CdHgSnGeAs4 in I-4; LAK (remark: doubtful: it includes the strain energy of another functional's geometry); energy of mixing from Cd2SnGeAs4 and Hg2SnGeAs4 in the I-42m structure 1.050 meV/atom